compound, symmetry, functional, result
Cu2InAlO4, R-3m, DFT-PBEsol, lattice constant a 3.062 Å; lattice constant c 34.56 Å; density 5.912 g/cm³; mean distance to the nearest neighbour 1.891 Å; shortest distance from Cu to its first shell of neighbours 1.834 Å; longest distance from Cu to its first shell of neighbours 1.841 Å
VTaWC3, "P3m1, No. 156", SevenNet-l3i5 (machine-learned potential), bulk modulus 300 GPa